Within r²SCAN+rVV10, a (001) slab of Au₂Cu (space group I4/mmm) (22.9 Å film) is found to have a calculated E_gap of 0.00 eV.

Within sX-LDA, Rb₂HOCl (space group P2₁/m) is found to have a calculated E_gap of 4.69 eV.

A (001) slab of MgBi₂O₆ (space group P4₂/mnm) (9.8 Å film) was studied in HISS+SOC, where its calculated E_gap equals 2.82 eV. In the lab, bulk MgBi2O6 (P42/mnm) shows an optical gap of 1.8 eV (diffuse reflectance).

A thin (110)-oriented layer of Sr₄ZnIn (about 8 Å thick, with Ga for the outermost In) was studied in HSE12+SOC, where its calculated E_gap equals 0.00 eV.

Within hybrid DFT (HSE06), a (10-10) slab of GaAl₂C (space group P6₃/mmc) (7.9 Å film) is found to have a calculated E_gap of 0.00 eV.

A thin (001)-oriented layer of Ni₂Al₅ (about 10 Å thick, with Ga for the outermost Al) was studied in DFT (PBEsol), where its calculated E_gap equals 0.00 eV.

A (11-20) slab of Mg₄IrPtAl₂ (space group P-6m2) (4.3 Å film) was studied in DFT (PBEsol), where its calculated E_gap equals 0.00 eV.

Within hybrid DFT (HSE06), Ru₂InPb₃ (space group Fmmm) is found to have a calculated E_gap of 0.00 eV.